Simulation summary

With DFT-PBEsol, we obtain for MgLaAuP₂ (P3m1, No. 156) (remark: doubtful) a relative permittivity εr (electronic contribution, averaged over directions) of 16.51 and a direction-averaged n(0) of 4.064.
With r2SCAN+D3(BJ), we obtain for ordered Mg₀.₂Zn₀.₈Se₀.₂Te₀.₈ (Imm2, No. 44) a relative permittivity εr (electronic contribution, averaged over directions) of 6.955 and a direction-averaged n(0) of 2.637.
With DFT-PBEsol, we obtain for ordered LiSr₀.₅Ca₀.₅Sb (P-3m1, No. 164) (remark: doubtful) a relative permittivity εr (electronic contribution, averaged over directions) of 10.93 and a direction-averaged n(0) of 3.305.
Calculations on ordered In₀.₄Ga₀.₆P₀.₈As₀.₂ (Imm2, No. 44) with DFT-r2SCAN yield a relative permittivity εr (electronic contribution, averaged over directions) of 10.05 and a direction-averaged n(0) of 3.170.
With DFT-r2SCAN, we obtain for Na2BeGeS4 (I-4) a relative permittivity εr (electronic contribution, averaged over directions) of 4.428, a direction-averaged n(0) of 2.104 and a refractive index difference ne − no of -0.003.
Calculations on BaSrICl3 (R3m) with DFT (LDA) yield a relative permittivity εr (electronic contribution, averaged over directions) of 3.159, a direction-averaged n(0) of 1.777 and a refractive index difference ne − no of -0.010.
Calculations on TiSiO4 (Cmmm) with DFT-PBEsol (remark: doubtful) yield a relative permittivity εr (electronic contribution, averaged over directions) of 5.714 and a direction-averaged n(0) of 2.390.
Calculations on ordered Cd₀.₈₇₅Zn₀.₁₂₅Te (P3m1, No. 156) with DFT-PBEsol (remark: doubtful) yield a relative permittivity εr (electronic contribution, averaged over directions) of 8.730, an orientation-averaged phonon thermal conductivity at 300 K of 3.669 W m⁻¹ K⁻¹, a κph(300 K) perpendicular to the c axis of 3.716 W m⁻¹ K⁻¹, a κL along the c axis at 300 K of 3.575 W m⁻¹ K⁻¹, an average κL at 300 K (isotopically pure) of 3.713 W m⁻¹ K⁻¹ and a direction-averaged n(0) of 2.955.
With DFT-r2SCAN, we obtain for Ca4Mg2SSe5 (C2/m) a relative permittivity εr (electronic contribution, averaged over directions) of 5.234 and a direction-averaged n(0) of 2.288.
With DFT-PBEsol, we obtain for BeGa₂Te₃Se (P1, No. 1) (remark: doubtful) a relative permittivity εr (electronic contribution, averaged over directions) of 10.20 and a direction-averaged n(0) of 3.194.
Calculations on Ca3MgSe4 (Pm-3m) with DFT-PBEsol (remark: doubtful) yield a relative permittivity εr (electronic contribution, averaged over directions) of 6.335 and a direction-averaged n(0) of 2.517.
With r2SCAN+D3(BJ), we obtain for spinel MgAl₂Se₄ a relative permittivity εr (electronic contribution, averaged over directions) of 6.062, a direction-averaged n(0) of 2.462 and a refractive index difference ne − no of 0.000.